r2SCAN-D4//ωB97X-D3(BJ) run on gas-phase ion-pair formation e⁻ + AgMe → Ag⁺ + CH3⁻ + e⁻ (remark: not checked against measurements) finished: thermochemical threshold energy at 0 K = 9.66 eV